Simulation summary

tetragonal Ruddlesden-Popper Sr3Hf2O7 by r2SCAN meta-GGA → atomic volume 14.7 Å^3/atom
Cr3MoAs4 [P2/m] by rev-vdW-DF2 → electronic DOS in a window of about ±0.2 eV centered on the Fermi energy 0.742 states/eV per atom, spin polarization around the Fermi energy 25.79 %, highest spin moment of any atom 2.546 μB
HfAl [P-6m2] by DFT (PBEsol) → unit-cell edge length a 3.024 Å, c-axis lattice parameter 4.822 Å, density ρ 8.934 g/cm3, ⟨dNN⟩ 2.977 Å, d_min(Hf–first shell) 2.977 Å, maximum distance from Hf to its first-shell neighbors 3.024 Å; vs expt.: HfAl (amorphous): density 8.34 g/cm³ (mechanically alloyed powder, hot pressed to full density)
HfSnS4 [P3m1] by PET-OMat-S+D3(BJ) (machine-learned potential) → C44 6.20 GPa, Voigt-Reuss-Hill Poisson ratio ν_VRH 0.265
4H-germanium carbide [P6_3mc], started as P63mc (form 2) by r²SCAN+SOC → theoretical Eg (direct) 3.501 eV
Ga5AlP6 [Cm], -2% uniaxial strain along [010] by PBE+D3 → theoretical Eg (direct) 1.675 eV
Ta5VC6 [P-3m1], -1.5% uniaxial strain along [11-20] by DFT (PBE) → theoretical E_gap 0.00 eV
Ag2In2Bi [Cm] by DFT-LDA (remark: doubtful: it relaxed to a cell whose proportions differ from the given one's by over 8%) → theoretical E_gap 0.00 eV
Ti2CO [R-3m] by DFT (PBE) → electronic DOS in a window of about ±0.2 eV centered on the Fermi energy 0.416 states/eV per atom
Ta2WMoS8 [Cm], +1.6% biaxial strain in the (001) plane by rev-vdW-DF2 → electronic DOS in a window of about ±0.4 eV centered on the Fermi energy 0.393 states/eV per atom
WMo2Si6 [C222], -0.75% biaxial strain in the (010) plane by SevenNet-0 (machine-learned potential) → atomic volume 13.5 Å^3/atom
cubic lanthanum orthoferrite by AM05 → magnetic moment 0.55 μB per atom; vs expt.: LaFeO3 (orthorhombic perovskite, Pnma): saturation moment per atom 0.0088 μB (single crystal, in a saturating field, weak ferromagnetic moment of canted antiferromagnet, bulk)